Formula  Space group  Method  Remark  Result  expt.
rock salt cesium chloride  Fm-3m  r2SCAN  -  calculated min. direct gap 5.50 eV  CsCl (Pm-3m): band gap 8.1 eV
RbCuF3 (rubidium copper trifluoride)  C2221  r2SCAN  -  calculated min. direct gap 1.40 eV  -
ErLi2SmTe4  R-3m  HSE06  4f levels left out  calculated min. direct gap 2.28 eV  -
BeEuF4  I41/amd  r2SCAN  -  calculated min. direct gap 1.06 eV  -
CuFSrTe  P4/nmm  HSE06  -  calculated min. direct gap 2.60 eV; density ρ 5.89 g cm⁻³; energy relative to the most stable decomposition products -15 meV per atom  -
BaCuSe3Y  Cmcm  HSE06  -  calculated min. direct gap 2.10 eV  -
KSc(SO4)2  Cm  PBE0  -  calculated min. direct gap 6.11 eV; density ρ 2.63 g cm⁻³; energy relative to the most stable decomposition products 172 meV per atom  KSc(SO4)2 (monoclinic, KFe(SO4)2 type, C2/m): density 2.58 g/cm³ (X-ray density)
BiTe3Y  P3m1  HSE06  -  calculated min. direct gap 1.38 eV  -
ScAlCO  R-3m  HSE06  -  calculated min. direct gap 2.43 eV  -
Cs3F5Pb  P63mc  HSE06  -  calculated min. direct gap 5.89 eV  -
Cs3KO2  R-3m  HSE06  -  calculated min. direct gap 1.68 eV  -
Li14O13Si3  C2/c  HSE06  -  calculated min. direct gap 6.57 eV  -
Ba3LaSb3  R3c  HSE06  -  calculated min. direct gap 1.13 eV  -
Li2NiF4  P1  HSE06  -  calculated min. direct gap 6.15 eV; density ρ 3.44 g cm⁻³  Li2NiF4 (inverse spinel, Fd-3m): density 3.44 g/cm³
BaCuFSe  P4/nmm  HSE06  -  calculated min. direct gap 2.53 eV  band gap 3.0 eV (P4/nmm, 298 K, bulk, undoped)
FeTc3O12  R-3c  HSE06  -  calculated min. direct gap 3.90 eV  -
O7STe2  Pmn21  HSE06  -  calculated min. direct gap 4.98 eV  -
rhombohedral lead metaniobate  R3m  HSE06  -  calculated min. direct gap 4.15 eV; calculated energy gap including spin-orbit interaction 4.07 eV; density ρ 6.50 g cm⁻³; energy relative to the most stable decomposition products -6 meV per atom  density 6.48 g/cm³ (changbaiite)
O4TaTl3  P21  HSE06  -  calculated min. direct gap 3.92 eV; density ρ 7.55 g cm⁻³; energy relative to the most stable decomposition products 30 meV per atom  -
Br6CoMn2  Pnnm  r2SCAN+U  -  calculated min. direct gap 2.39 eV  -
ordered Rb0.2Li0.8Br  I-4  r2SCAN+rVV10  -  calculated min. direct gap 5.12 eV  -
Cs2WO2F4  Cm  HSE06+D3  -  calculated min. direct gap 6.03 eV; density ρ 5.50 g cm⁻³  -
BaC2Ni  Cmcm  HSE06  -  calculated min. direct gap 0.88 eV  -
KLaTe4  P4/nbm  HSE06  -  calculated min. direct gap 1.81 eV  -